Calculated properties

Heusler Co2FeGe in #225 was studied in r²SCAN+rVV10, where its DOS within ~0.4 eV of EF equals 0.250 states/eV per atom, its spin polarization near the Fermi level equals 18.48 % and its largest on-site spin moment equals 3.138 μB.
Within PBEsol, an Al-on-As substitution (AlAs) in La4GeAs2 in #122 (1 in 8) is found to have a DOS within ~0.4 eV of EF of 0.785 states/eV per atom.